| compound | method | remark | reaction energy E<sub>rxn</sub>, non-interacting separate adsorbates [eV] |
|---|---|---|---|
| formation of cyclo[CCHCHCHCH]* and H* from a chemisorbed Cp ligand on Mo(110) | rev-vdW-DF2 | not checked against measurements | -0.31 |